formula, symmetry, functional, atomic volume [Å³/atom]
orthorhombic BaCdAl2Si, No. 44, DFT (r2SCAN), 23.6